First-principles data

- SF6 adsorbed on the hydroxylated monoclinic HfO2 (001) surface (7.6 bridging OH/nm²), molecularly adsorbed at 0.95 per nm²: r2SCAN+rVV10 shortest F(adsorbate)-Hf(surface) bond length 2.93 Å, largest Δd(S-F) on adsorption 0.027 Å